Computed values

At the PET-MAD-S 1.6 (machine-learned potential) level, PbGeSTe [Cm] shows an E_form of -0.32 eV per atom.

At the DFT-PBEsol level, orthorhombic intermetallic Ru₂PtAg [Pmmm, no. 47] shows a density of electronic states g(E) within roughly 0.2 eV on either side of the Fermi level of 1.212 states/eV per atom, a Fermi-surface average of vF of 3.196 10⁵ m/s, a GH of 108.0 GPa, an isotropic Young's modulus in the Voigt–Reuss–Hill (VRH) scheme of 281.4 GPa, a polycrystalline Poisson's ratio ν (Hill average) of 0.302 and a longitudinal acoustic velocity (polycrystalline average) of 5.137 km/s.

According to HISS+SOC, rhombohedral cadmium lead zinc selenide (CdPb₂Zn₂Se₅) [R3m, no. 160] (lattice fixed to that of CdHg₂Zn₂Se₅) has a theoretical minimum direct band gap of 1.608 eV.

At the DFT-PBEsol level, WSi3C4 [Amm2] (-4.5% biaxial strain in the (001) plane, other dimensions held) shows a min. optical phonon freq. at Γ (imag. as negative) of 119.3 cm^-1.